Calculated properties

crystal; symmetry; system; theory; remark; top optical phonon [cm-1]
Sc6Ag4AlIn; I4/mmm; -; r2SCAN; without LO-TO splitting; 275
orthorhombic VPd; Pmma; uniaxial [100] strain of -0.75%; HSE06; without LO-TO splitting; 235